Calculated properties

B3LYP predicts that trigonal In9Al2GaSe12 (P31m) (remark: doubtful: it includes the strain energy of another functional's geometry) has a ΔH_mix relative to In3GaSe4 (P3m1) and In3AlSe4 (P3m1) of -2.449 meV per atom.
rev-vdW-DF2 gives trigonal In9AlGa2Se12 (P31m) (remark: doubtful: it includes the strain energy of another functional's geometry) a ΔH_mix relative to In3GaSe4 (P3m1) and In3AlSe4 (P3m1) of -1.382 meV per atom.